r2SCAN + SOC predicts that γ-In2Se3 (P61) has an undoped conductivity σ along lattice vector c divided by scattering time τ at 900 K of 0.00063 ×10¹⁸ per Ω m s.
HSE06 + SOC predicts that Ge₃As₂Se₆ (No. 166) has an undoped conductivity σ along lattice vector c divided by scattering time τ at room temperature of 2.9e-05 ×10¹⁸ per Ω m s, an undoped conductivity σ along lattice vector c divided by scattering time τ at 600 K of 0.011 ×10¹⁸ per Ω m s and an undoped conductivity σ along lattice vector c divided by scattering time τ at 900 K of 0.17 ×10¹⁸ per Ω m s.
r2SCAN + SOC predicts that Bi4Te3S3 (R3m) (remark: The undoped crystal's own electrons and holes change the coefficient by 10 μV/K or more up to 10¹⁹ per cm³ at 300 K, up to 10²⁰ at 600 K and up to 10²⁰ at 900 K, and the second set's often at heavier doping and lower temperature too. Those values, of which some even have their sign reversed, hang on the gap, and on giving electrons and holes the same relaxation time. r2SCAN usually makes a gap too narrow. HSE06 gives these bands a gap of 0.03 eV) has an undoped conductivity σ along lattice vector c divided by scattering time τ at room temperature of 0.26 ×10¹⁸ per Ω m s, an undoped conductivity σ along lattice vector c divided by scattering time τ at 600 K of 0.45 ×10¹⁸ per Ω m s and an undoped conductivity σ along lattice vector c divided by scattering time τ at 900 K of 0.60 ×10¹⁸ per Ω m s.
r2SCAN + SOC predicts that HfS₂ (No. 194) (remark: The undoped crystal's own electrons and holes change the coefficient by 10 μV/K or more up to 10¹⁸ per cm³ at 900 K, and the second set's often at heavier doping and lower temperature too. Those values hang on the gap, and on giving electrons and holes the same relaxation time. r2SCAN usually makes a gap too narrow. HSE06 gives these bands a gap of 1.82 eV) has a conductivity-to-relaxation-time ratio (undoped, a direction, 600 K) of 4e-05 ×10¹⁸ per Ω m s and an undoped conductivity σ along lattice vector c divided by scattering time τ at 600 K of 3.8e-05 ×10¹⁸ per Ω m s.
HSE06 + SOC gives Cu2O (P21/m) an intrinsic conductivity per unit relaxation time (σ/τ) at room temperature of 0.0013 ×10¹⁸ per Ω m s, an intrinsic conductivity per unit relaxation time (σ/τ) at T = 600 K of 0.11 ×10¹⁸ per Ω m s and an intrinsic conductivity per unit relaxation time (σ/τ) at T = 900 K of 0.60 ×10¹⁸ per Ω m s.
HSE06 + SOC gives VAgBaS₄ (No. 11) an intrinsic conductivity per unit relaxation time (σ/τ) at T = 900 K of 0.00011 ×10¹⁸ per Ω m s.
HSE06 + SOC predicts that SnGe4Te4Se (R3m) has an undoped conductivity σ along lattice vector c divided by scattering time τ at room temperature of 4.3e-05 ×10¹⁸ per Ω m s, an undoped conductivity σ along lattice vector c divided by scattering time τ at 600 K of 0.038 ×10¹⁸ per Ω m s and an undoped conductivity σ along lattice vector c divided by scattering time τ at 900 K of 0.47 ×10¹⁸ per Ω m s.
HSE06 + SOC predicts that Zn₂Cu₂Ca₃P₄ (No. 164) has an intrinsic conductivity per unit relaxation time (σ/τ) at room temperature of 1.2e-05 ×10¹⁸ per Ω m s.